Within r2SCAN+D3(BJ), an ultrathin sheet of LaHCl2 in #160 (1-layer slab) is found to have an E_vac − E_VBM of 7.9 eV.
A (100) slab of ordered CdS0.5Te0.5 in #31 (13.1 Å thick layer) was studied in TASK, where its E_vac − E_VBM equals 5.9 eV.
A (11-20) slab of GaAl3N3As in #156 (4.9 Å thick layer) was studied in HSE03+SOC, where its E_vac − E_VBM equals 5.1 eV.
A (101) slab of TlAlPo2 in #140 (8.1 Å thick layer) was studied in DFT (LDA), where its E_vac − E_VBM equals 4.7 eV.
A (010) film of Pb3Sn2Se5 (about 9 Å thick ({100} on the underlying cubic axes), with Zn for the outermost Sn) was studied in DFT-PBEsol, where its E_vac − E_VBM equals 4.6 eV.
Within HSE06+D3, an ultrathin sheet of HfNAt in #59 (number of layers: 2) is found to have an E_vac − E_VBM of 5.5 eV.
Within HISS, a (111) film of CeO2 (about 9 Å thick, with Se for the outermost O) is found to have an E_vac − E_VBM of 7.7 eV.
Within hybrid DFT (HSE06), a (11-20) slab of La2CoAlO6 in #148 (5.4 Å thick layer) is found to have an E_vac − E_VBM of 6.6 eV.
Within r2SCAN+SOC, a (110) slab of Cu2SnS2Se in #36 (5.8 Å thick layer) is found to have an E_vac − E_VBM of 5.2 eV.
The (110) surface of AgGaOS in P21/c (9.2 Å film) was studied in vdW-DF2, where its E_vac − E_VBM equals 6.0 eV.
Within DFT-PBEsol, a (010) slab of Cs6AlSb3 in #11 (12.9 Å thick layer) is found to have an E_vac − E_VBM of 2.3 eV.
A (001) slab of ordered Ga0.5Al0.5P in #10 (19.4 Å thick layer) was studied in PBEsol+D3(BJ)+SOC, where its E_vac − E_VBM equals 4.7 eV.
Within TM, a (11-20) slab of ordered Ba0.5Sr0.5Te in #160 (7.0 Å thick layer) is found to have an E_vac − E_VBM of 4.1 eV.
Within HSE12s, a (100) slab of RbBaBr3 in #59 (9.8 Å thick layer) is found to have an E_vac − E_VBM of 6.9 eV.
A sheet of SrBi2O4 in R-3m (2 layers) was studied in rVV10, where its E_vac − E_VBM equals 4.6 eV.
An ultrathin sheet of NiO2 in #186 (number of layers: 4) was studied in DFT (LDA), where its E_vac − E_VBM equals 8.2 eV.